Computed values

* gas-phase dissociation GeH2(NMe3) → GeH2 + NMe3: CCSD(T)//ωB97X-D3(BJ) (remark: not checked against measurements) bond dissociation energy at 0 K 1.24 eV
* clean Si-Co-Si trilayer-terminated CoSi2(111), Si atom (in Cl2Si; bonded to 2 Cl, and to Co of the surface) of reacted SiCl4 (split into Cl2Si (on Co) and 2 × Cl (on Co and Si)), θ = 0.91 nm⁻²: PBEsol ΔSCF on r2SCAN+rVV10 geometries (remark: its lab check passed, but had no case like this; other products may be lower) core-level Si 2p3/2 binding energy (from the Fermi level, calibrated to one measured line) 101.16 eV, core-level Si 2p3/2 binding-energy shift (relative to the substrate's own line) 1.59 eV
* Ta/N co-substituted rutile TiO2 (2 Ti-site Ta and 2 O-site N per 8 f.u.), relaxed to zero stress, lowest-energy configuration sampled, SG P1: r2SCAN+rVV10 (remark: not checked against measurements) mean bond length of Ta 1.997 Å, shortest bond of Ta 1.959 Å, effective coordination number of Ta 5.9, largest displacement of Ta from its ideal site 0.06 Å, mean bond length of Ti 1.964 Å, shortest bond of Ti 1.860 Å
* benzene adsorbed on bare W(110), molecular adsorption, coverage 0.88 nm⁻²: r2SCAN+rVV10 net Bader charge on the adsorbate -1.08 e, work function change on adsorption -0.84 eV
* diamond cubic Si (Fd-3m), vacancy of Si next to interstitial Li, charge +1, spin 1, about Cs symmetry, nucleus: Si with 4 Si at 2.35 to 2.36 Å, 3.66 Å from the atom with the most spin, mean of 2 alike: r2SCAN on HSE06 geometries net spin on the atom (in its Voronoi cell) 0.034 electrons
* the reaction CH2CH* → CH2* + CH* on Ni/Si-terminated NiSi(111): rev-vdW-DF2 (remark: the barrier may be too low, as DFT didn't follow the whole path) C-C distance in the transition state (breaking bond) 2.13 Å, magnitude of the transition state's imaginary frequency (rigid slab) 291 cm-1, net Bader charge on the adsorbate in the transition state -1.69 e, zero-point correction to the forward barrier -0.08 eV
* model native oxide of W: a-WO3, 4.1 OH nm⁻², reaction Ru(tmm)(CO)3 → Ru(tmm)(CO)2* + CO (Ru(tmm)(CO)3 = tricarbonyl(trimethylenemethane)ruthenium) at a full inhibitor layer of trimethoxy(propyl)silane (bound by Si(nPr)(OMe)3 + H* → SiC5H13O2* + CH4O; 2.0 per nm²), slab cell with a surface area of 1.46 nm²: r2SCAN+rVV10 (remark: not checked against measurements; one patch of a glass that a learned potential made) reaction energy (from the separated reactants to the adsorbed products) 1.29 eV, reaction energy (from the separated reactants to the separated products) 1.29 eV
* amorphous oxide with a metal composition of In:Ga:Zn = 10:1:1, 11 O atoms (those within 4 Å of the defect) at an O vacancy (charge +2; the missing O was bonded to 4 In; nearest metals In at 2.2 Å, In at 2.5 Å, In at 2.6 Å, In at 2.6 Å and In at 3.7 Å): DFT (r2SCAN) (remark: not checked against measurements; a learned potential made the glass; without the cell's charged background, about 0.2 eV higher per unit of positive charge) mean initial-state O 1s binding-energy shift (relative to the same atoms without the defect) 0.28 eV
* 0.25 ML O(fcc)/Ir(111)-(2×2), I atom (bonded to Si) of intact adsorbed SiH2I2, θ = 0.98 nm⁻²: RPBE ΔSCF on r2SCAN+rVV10 geometries (remark: its lab check passed, but had no case like this; at best metastable, as a reacted form is lower; a charge-transfer final state, so the main line may lie higher) core-level I 3d5/2 binding energy (from the Fermi level, calibrated to one measured line) 618.57 eV
* bare Ru(0001), reaction [C5H6O2]H* + Ti(NMe2)4 → [C5H6O2]Ti(NMe2)3* + HNMe2 (Ti(NMe2)4 = tetrakis(dimethylamido)titanium) at a full inhibitor layer of acetylacetone (enol) (bound by Hacac → C5H7O2* + ½ H2; 2.5 per nm²), less one molecule per cell,, 1.57 nm² cell: r2SCAN+rVV10 (remark: not checked against measurements) transition-state energy (relative to the separated reactants) -1.06 eV, reaction energy (from the separated reactants to the adsorbed products) -1.32 eV, reaction energy (from the separated reactants to the separated products) -1.32 eV
* amorphous SiO2 with 4.1 OH per nm², band of the bend of OH bonded to Si (mixed with the Si-O stretch of OH bonded to Si; motion of the slab's own bonds; one mode per cell) at the reacting site after the step O-H* + SiCl4 → O-SiCl3* + HCl, 1.5 nm² cell: DFT (PBEsol) (remark: not checked against measurements; one small patch, and a learned potential made the glass; the product may have lower forms; less sure, as it couples to atoms that were held; rough, from few k-points) infrared intensity (per cell, summed over both in-plane directions) 26 km/mol
* pair of neutral Li and Tc atoms in vacuum, lowest state found, referenced to the free atoms: scalar-relativistic Hartree-Fock (remark: not checked against measurements) interaction energy (0.1 Å apart) 8810.1 eV, interaction energy (0.125 Å apart) 6077.4 eV, interaction energy (0.15 Å apart) 4397.5 eV, interaction energy (0.2 Å apart) 2571.7 eV, interaction energy (0.25 Å apart) 1673.3 eV, interaction energy (0.3 Å apart) 1148.9 eV
* wurtzite GaN (P63mc), Na on Ga's site, net spin 1 μB at charge -1 and 0 μB at charge -2: HISS (remark: such values missed their lab check) relaxation energy (charge -1, from the geometry of charge -2) 0.68 eV, Huang Rhys factor (charge -1, from the geometry of charge -2) 16, effective phonon energy (charge -1, along the -1/-2 configuration coordinate) 38 meV, relaxation energy (charge -2, from the geometry of charge -1) 0.75 eV, Huang Rhys factor (charge -2, from the geometry of charge -1) 16, effective phonon energy (charge -2, along the -1/-2 configuration coordinate) 41 meV
* amorphous indium zinc oxide with an atomic In:Zn ratio of 1:5, O atom (bonded to 3 In and 1 Zn; to 3 In and 2 Zn without the defect; 2.82 Å from the defect) at interstitial H (charge -1; as a hydroxyl; nearest metals Zn at 2.4 Å, Zn at 2.5 Å, Zn at 2.5 Å, Zn at 2.5 Å and Zn at 2.6 Å): DFT (r2SCAN) (remark: not checked against measurements; a learned potential made the glass; it may ionize in a larger cell; metals trap two of the electrons, and in HSE06 such forms are almost never as stable as charge +1; without the cell's charged background, about 0.2 eV higher per unit of positive charge; with the core hole its sign may differ) initial-state O 1s binding-energy shift (relative to its element's mean in the defect-free film) -0.66 eV, initial-state O 1s binding-energy shift (relative to the same atom without the defect) -0.37 eV
* clean (001) face of TiSi2 in the C54 structure, Si atom (bonded to 3 Cl and Si, and to Si of the surface) of intact adsorbed Si2Cl6, θ = 0.64 nm⁻²: r2SCAN+rVV10 (remark: the thin slab distorts; the surface is metastable, as it has a lower form; partly dissociated, with a bond stretched by over 18%; at best metastable, as a reacted form is lower; a bond of the surface opens) shortest bond length Si-Cl 2.09 Å, longest bond length Si-Cl 2.45 Å, bond length Si-Si 2.44 Å, bond length Si-Si (to the surface) 2.39 Å, height above the adsorbate-free surface's top heavy atom 2.4 Å
* splitting of an adsorbed C2H6 molecule into 2 CH3 adspecies on Hf/N-terminated HfN(100): RPBE//rev-vdW-DF2 (remark: not checked against measurements; the program warned about an electronic state) reaction energy (each species adsorbed separately) -0.60 eV